We ran a collision-limit estimate on ωB97M-V//PBE0-D3(BJ) with Lindemann falloff on the gas-phase reaction SiH3CH2CHCH2 → SiH3CHCHCH2 + H (remark: not checked against measurements) and found that its upper bound on the rate constant as log10(k/s⁻¹), 300 °C, 100 Pa N₂ is -15.9.
When the gas-phase reaction CH3CH2CH3 → C2H5 + CH3 is calculated with a collision-limit estimate on PBE0-D3(BJ) with Lindemann falloff (remark: not checked against measurements), the upper bound on the rate constant as log10(k/s⁻¹), 300 °C, 100 Pa N₂ is -13.5.